Calculated properties

- bixbyite In2O3 [Ia-3], Ru-for-In substitution, on the In site with 6 O neighbours at a mean 2.18 Å, net spin 3 μB at charge +2 and 2 μB at charge +1: HSE06 hybrid DFT (remark: the host also self-traps holes; such values missed their lab check) emission FWHM at 0 K for hole capture in charge state +1 0.45 eV
- indium zinc oxide (amorphous, 1 In per 5 Zn), O atom (bonded to 4 Zn; 2.81 Å from the defect) at an O vacancy (charge +2; the missing O was bonded to 4 Zn; nearest metals Zn at 1.9 Å, Zn at 2.0 Å, Zn at 2.1 Å, Zn at 2.9 Å and Zn at 3.3 Å): r2SCAN meta-GGA (remark: not checked against measurements; a learned potential made the glass; without the cell's charged background, about 0.2 eV higher per unit of positive charge; with the core hole its sign may differ) ΔEB(O 1s, initial state) with respect to the pristine-film O average -0.26 eV, O 1s binding energy shift in the initial-state approximation, relative to the same atom without the defect 0.13 eV
- aqueous cleavage of the Ge-Si bond of Ge(OH)-Si at a corner of a ten-atom cage cut from silicon and capped with H, as on a (111) face, with Si elsewhere (a cluster model of SiGe) by F⁻, 3 further explicit waters, etchant at 1 mol/L, direct path with no adduct: ωB97M-V/SMD//B3LYP-D4 (remark: this method missed its lab check; the change with temperature is unreliable; ωB97M-V's barriers for Ge and SiGe are far above those from measured etch rates) Gibbs energy of activation at 80 °C taken as the largest increase from the reactants or any preceding minimum 159.2 kJ/mol, log10 k (Eyring, per bond, k in s⁻¹, 80 °C, 1 M etchant) -10.7
- substitutional Ti on the Ru site at the Σ5(210)[001] symmetric tilt grain boundary of CsCl-type RuAl, 0.84 solute atoms per nm²: r2SCAN + Landauer transport (remark: this method missed its lab check on pure metals' clean boundaries; may not be converged) solute-induced increase in specific grain boundary resistance 0.35 fΩ m², AR 2.15 fΩ m², mean electron reflectivity 74.2 %, ballistic Landauer conductance per unit area 0.3446 ×10¹⁵ S/m²
- HfSiO4 [I4_1/amd], La-H pair (La_Hf–H_i), charge 0, atom: O with 1 Si at 1.60 Å, 1 Hf at 2.15 Å and 1 La at 2.29 Å, 2.3 Å from the defect: r2SCAN ΔSCF (remark: such values missed their lab check) O 1s core-level binding energy shift from the defect-free crystal -0.44 eV, O 1s initial-state CLS vs. defect-free bulk -0.51 eV, final-state term of the O 1s CLS (referenced to the defect-free bulk) 0.07 eV
- clean anatase TiO2(101), surface Ti atom (bonded to 5 O, and to Cl of the adsorbate; 0.8 Å below the adsorbate-free surface's top heavy atom) beside intact adsorbed Cl2, coverage 0.86 per nm²: HSE06 ΔSCF on r2SCAN+rVV10 geometries (remark: its lab check passed, but had no case like this; less sure for a transition metal in a compound) Ti 2p3/2 BE shift from the substrate signal -0.16 eV
- the reaction H2* → 2 H* on Al-terminated Al3Ta(110) precovered with 15.8 Ta per nm², 1.4 nm² cell: RPBE//rev-vdW-DF2 (remark: an adsorbed state may be short-lived; it may split as it lands) activation barrier relative to the adsorbed reactant 0.05 eV
- gas-phase dissociative ionization e⁻ + IrCp(CO) → IrCp + CO⁺ + 2 e⁻: CCSD(T)//ωB97X-D3(BJ) (remark: not checked against measurements; a ground state's spin is unsure) thermochemical reaction threshold ΔE(0 K) 16.86 eV
- cubic ZnSe, Cl-for-Se substitution, charge +1, atom: Se with 4 Zn at 2.41 to 2.48 Å, 4.0 Å from the defect: PBEsol ΔSCF on r2SCAN geometries (remark: such values missed their lab check, which had only other elements) Se 3d core-level binding energy shift from the defect-free crystal 0.38 eV
- Cd-substituted cubic BN (F-43m) ([Cd] = 1.3×10²¹ cm⁻³, 1.56% of B sites), periodic array of neutral dopants, at the undoped r2SCAN lattice, no spin-orbit coupling: TASK on r2SCAN geometries (remark: not checked against measurements; one dopant per cell can't show mixed charge states) ratio of free-carrier concentration in the host bands to dopant concentration 0.00
- GeSe2 (amorphous), reaction Se-Se + HBr → Se-Br + H-Se of one molecule with one Se-Se bond, at one 2.34 Å bond picked for a low transition state and for a low product, with the attacked Se bonded to 1 Se and 1 Ge, and the leaving Se to 1 Se and 1 Ge at an angle of 101° to the bond, with the molecule beside it, before it reacts: r2SCAN+rVV10 (remark: a learned potential made the glass) Se–Se distance between the attacked center and the leaving atom 2.35 angstrom, d(Se–Br) between the attacked atom and the Br from the molecule 3.65 angstrom, Br(molecule)–H(transferred) distance 1.48 angstrom, Se(leaving)–H(transferred) distance 5.19 angstrom
- indium zinc oxide (amorphous, 5 In per 1 Zn), O atom (bonded to 4 In; 2.50 Å from the defect) at an O vacancy (charge +2; the missing O was bonded to 4 In; nearest metals In at 2.0 Å, In at 2.5 Å, In at 2.9 Å, In at 3.0 Å and Zn at 3.2 Å): r2SCAN meta-GGA (remark: such values missed their lab check; a learned potential made the glass; includes a lasting rearrangement of the glass) nuclear quadrupole coupling constant C_Q of ¹⁷O 1.65 MHz, ηQ 0.30
- P [Cmce], black-phosphorus-type structure, axes a < c < b, in tension along [010], other stresses relaxed: optB88-vdW (remark: the same calculation in r2SCAN+rVV10 missed its lab check; in r2SCAN+rVV10 an instability sets in before the peak) ideal tensile strength (first maximum of the true stress) 2.18 GPa
- gas-phase reaction Ru(chd)(CO)2 + Si(OH)2(OSiH3)2 → RuH(OSi(OH)(OSiH3)2)(chd)(CO)2, second reactant: a molecular model of a geminal silanol; surface modeled: silica; chd: 1,3-cyclohexadiene: ωB97X-D3(BJ) (remark: the new group bends back onto the metal, which a surface may not allow) ΔrS(298 K, 1 bar) -224.6 J/(mol K), ΔZPE of reaction 4.5 kJ/mol
- H-terminated Ge(111) (one H per surface Ge atom), gain peak (mostly the symmetric C-H stretch of CH3 bonded to N) in the infrared difference spectrum (after less before, reacting groups only, field normal to the surface, 20 cm-1 line width) of the step Ge-H* + Hf(NMe2)4 → Ge-Hf(NMe2)3* + HNMe2, 1.2 nm² cell: r2SCAN+rVV10 (remark: not checked against measurements; the product may have lower forms) IR intensity gained per cell (single-line equivalent at equal height) 65 km/mol
- rearranged form of amorphous Si3N4 with NH2 and NH, recoil ejection of Si(NH2) from the surface, kick along the outward normal to the group Si(NH2) as a whole, which has 3 Si-N bonds to the surface and whose Si lies 2.25 Å below the highest atom, 1.16 nm² cell at 0 K, one trajectory after a recoil of 15.18 eV, the departing fragment being the kicked atoms with any ligands that hung on them, less any that have broken away: r2SCAN molecular dynamics (remark: a learned potential made the glass) Δz_frag at t = 132.42 fs 3.51 angstrom, Δz_frag at t = 186.79 fs 4.01 angstrom